Computed values

Within DFT-r2SCAN, the recoil ejection of GeH from the surface of H-Ge(110) with one Ge-H bond on each topmost Ge atom (kick along the outward normal to the group GeH as a whole, which has 3 Ge-Ge bonds to the surface and whose Ge lies 1.26 Å below the highest atom, 1.36 nm² cell at 0 K) is found to have a mean length of its Ge-Ge bonds to the surface (before the kick) of 2.44 Å, a Ge-H bond length within the group (before the kick) of 1.55 Å and a total Bader charge of the group before recoil of 0.00 e.